Simulation summary

Q: What does r²SCAN give for BaZrWN4 (P-1)?
A: The theoretical smallest direct band-gap energy E$_g$,dir is 2.56 eV.

Q: What does r²SCAN+U+rVV10 give for monoclinic Nb$_2$VO$_7$ (#5)?
A: The theoretical smallest direct band-gap energy E$_g$,dir is 1.03 eV.

Task: estimate the HSE06 result for Ba4Zn3Fe2Si3O16 (P21).
Answer: theoretical smallest direct band-gap energy E$_g$,dir 4.49 eV

Task: estimate the r²SCAN result for Cr2Ge (I4/mmm).
Answer: theoretical smallest direct band-gap energy E$_g$,dir 0.55 eV